Simulation summary

Q: What does r²SCAN+U give for Fe4Cu3LaO12 (space group Im-3, no. 204)?
A: The ⟨q_Bader⟩(La) is 2.14 e, the ⟨q_Bader⟩(Cu) is 1.32 e, the ⟨q_Bader⟩(Fe) is 1.92 e and the ⟨q_Bader⟩(O) is -1.15 e.

Q: What does r²SCAN+rVV10 give for C5H8LiNO4 (space group P2_12_12_1, no. 19)?
A: The ⟨q_Bader⟩(Li) is 0.90 e, the ⟨q_Bader⟩(C) is 0.72 e, the ⟨q_Bader⟩(O) is -1.31 e, the ⟨q_Bader⟩(N) is -1.32 e and the ⟨q_Bader⟩(H) is 0.26 e.

Task: estimate the r²SCAN+U result for RbLiCu2(SO4)2(OH)·H2O (space group Cm).
Answer: ⟨q_Bader⟩(Rb) 0.90 e, ⟨q_Bader⟩(Li) 0.90 e, ⟨q_Bader⟩(Cu) 1.04 e, ⟨q_Bader⟩(H) 0.63 e, ⟨q_Bader⟩(S) 4.05 e and ⟨q_Bader⟩(O) -1.39 e

Q: What does r²SCAN+rVV10 give for C18H17N3O2 (space group P-1, no. 2)?
A: The ⟨q_Bader⟩(C) is 0.10 e, the ⟨q_Bader⟩(H) is 0.06 e, the ⟨q_Bader⟩(O) is -0.51 e and the ⟨q_Bader⟩(N) is -0.61 e.

Task: estimate the r²SCAN+rVV10 result for Ce2LaCs3Te6 (space group C2/m, no. 12).
Answer: ⟨q_Bader⟩(Cs) 0.76 e, ⟨q_Bader⟩(La) 1.77 e, ⟨q_Bader⟩(Ce) 1.73 e and ⟨q_Bader⟩(Te) -1.25 e

Task: estimate the r2SCAN result for GaPtPdLa (space group P-6m2, no. 187).
Answer: ⟨q_Bader⟩(La) 1.60 e, ⟨q_Bader⟩(Pd) -0.74 e, ⟨q_Bader⟩(Pt) -1.23 e and ⟨q_Bader⟩(Ga) 0.37 e

Task: estimate the r²SCAN+rVV10 result for In3ScY2Se6 (space group C2/m, no. 12).
Answer: ⟨q_Bader⟩(Y) 1.93 e, ⟨q_Bader⟩(Sc) 1.79 e, ⟨q_Bader⟩(In) 0.65 e and ⟨q_Bader⟩(Se) -1.27 e

Q: What does r2SCAN give for In3Pd2IrMg3 (space group P-62m, no. 189)?
A: The ⟨q_Bader⟩(Mg) is 1.58 e, the ⟨q_Bader⟩(Ir) is -1.69 e, the ⟨q_Bader⟩(Pd) is -1.56 e and the ⟨q_Bader⟩(In) is 0.03 e.

Task: estimate the r2SCAN result for InScY4 (space group P2_1/m, no. 11).
Answer: ⟨q_Bader⟩(Y) 0.66 e, ⟨q_Bader⟩(Sc) -0.35 e and ⟨q_Bader⟩(In) -2.27 e

Q: What does r²SCAN+rVV10 give for KLaGa2I6 (space group R3)?
A: The ⟨q_Bader⟩(K) is 0.84 e, the ⟨q_Bader⟩(La) is 1.88 e, the ⟨q_Bader⟩(Ga) is 0.56 e and the ⟨q_Bader⟩(I) is -0.64 e.

Q: What does r²SCAN+rVV10 give for In2CaSb2 (space group P6_3/mmc, no. 194)?
A: The ⟨q_Bader⟩(Ca) is 1.43 e, the ⟨q_Bader⟩(In) is 0.41 e and the ⟨q_Bader⟩(Sb) is -1.13 e.

Q: What does r2SCAN give for GaIn2Y6 (space group P-62m, no. 189)?
A: The ⟨q_Bader⟩(Y) is 1.26 e, the ⟨q_Bader⟩(In) is -2.38 e and the ⟨q_Bader⟩(Ga) is -2.77 e.

Q: What does r²SCAN+rVV10 give for BiScS2 (space group P1)?
A: The ⟨q_Bader⟩(Bi) is 0.53 e, the ⟨q_Bader⟩(Sc) is 1.88 e and the ⟨q_Bader⟩(S) is -1.20 e.

Task: estimate the r2SCAN result for Al2GaCa (space group Pnma, no. 62).
Answer: ⟨q_Bader⟩(Ca) 1.38 e, ⟨q_Bader⟩(Ga) -2.18 e and ⟨q_Bader⟩(Al) 0.40 e

Q: What does r2SCAN give for CuAgZn4 (space group P4/mmm)?
A: The ⟨q_Bader⟩(Cu) is -0.17 e, the ⟨q_Bader⟩(Ag) is -0.26 e and the ⟨q_Bader⟩(Zn) is 0.11 e.

Q: What does r2SCAN give for InRuLa5 (space group P4/mmm, no. 123)?
A: The ⟨q_Bader⟩(La) is 0.80 e, the ⟨q_Bader⟩(Ru) is -2.11 e and the ⟨q_Bader⟩(In) is -1.88 e.